We ran r2SCAN on H at the Σ7 (321)[-111] symmetric tilt grain boundary in fcc Rh (substituting for Rh 0.2 Å from the boundary plane, one solute atom per 0.81 nm²) (remark: this method missed its lab check; the solute relaxes over 1 Å off that site) and found that its solute binding energy relative to an interstitial site in bulk Rh, negative if bound is 0.61 eV.